First-principles data

We ran r2SCAN meta-GGA on a slab model of the (110) surface of W-Ir compound WIr (film thickness ~8 Å, {100}-oriented with respect to the parent cubic axes, Co in place of the outermost Ir) and found that its density of states within about 0.2 eV of the Fermi level is 0.753 states/eV per atom, its spin polarisation near the Fermi level is -20.88 % and its largest spin moment on one atom is 1.762 μB.
When a neutral Al-on-Sb antisite defect (AlSb) (site 2 of 3) in Ga<sub>6</sub>AlAsSb<sub>6</sub> (space group Imm2, No. 44) (28-atom supercell, referenced to the pure elements) is calculated with HSE06 hybrid DFT (remark: doubtful: it includes the strain energy of another functional's geometry), the defect formation energy is 2.09 eV.
We ran r2SCAN+D3(BJ) on Hf-site Lu (LuHf) (next to 4 S and 2 Se) in Hf<sub>3</sub>TiS<sub>7</sub>Se (space group Cm, No. 8) (site fraction 1/9) and found that its lattice constant a is 13.26 Å, its lattice constant b is 3.601 Å, its lattice constant c is 12.51 Å, its mean distance from the doped site to its 6 nearest neighbours is 2.657 Å and its change in volume per atom is -0.180 %.
We ran r2SCAN meta-GGA on a neutral missing Sr atom (VSr) in Sr-Ca-Pd compound SrCa<sub>2</sub>Pd<sub>2</sub> (space group P4/mbm, No. 127) (calculated in a cell of 30 atoms) and found that its density of states within about 0.4 eV of the Fermi level is 0.437 states/eV per atom.
We ran BLYP on Bi<sub>2</sub>AsSe (space group R-3m, No. 166) and found that its density of states within about 0.4 eV of the Fermi level is 0.535 states/eV per atom.
We ran r2SCAN+SOC on the (110) surface plane of Ta-Pd-Zn compound TaPdZn<sub>2</sub> (space group P4/mmm, No. 123) (film thickness 4.1 Å) (remark: doubtful: the k-mesh, or the interpolation on it, may be too coarse) and found that its density of states within about 0.2 eV of the Fermi level is 0.651 states/eV per atom.
When the (110) surface of TiRuFeAl (space group F-43m) (8.4 Å film) is calculated with r2SCAN meta-GGA (remark: doubtful), the work function is 4.60 eV.
We ran HSEsol on the (11-20) surface plane of Cs<sub>2</sub>NaFeH<sub>6</sub> (cesium sodium iron hydride) (space group P-3m1, No. 164) (film thickness 9.2 Å) and found that its calculated band gap is 2.09 eV.
When Mo-site Bi (BiMo) in wolframite-type MgMoO<sub>4</sub> (site fraction 1/4) is calculated with DFT-LDA, the net spin moment of the cell is 0.999 μB and the largest spin moment on one atom is 0.209 μB.
When the (001) surface of NbRuP (space group Pnma) (10.7 Å film) is calculated with PET-OMat-S (machine-learned potential), the surface energy is 2.40 J/m².
When Au3InAl (space group P21/m) is calculated with PET-OMAD-S (machine-learned potential), the volume is 18.7 Å³ per atom.
When the (110) surface of Ir8Cu (space group I4/mmm) (11.4 Å film) is calculated with DFT (PBEsol), the work function is 5.68 eV.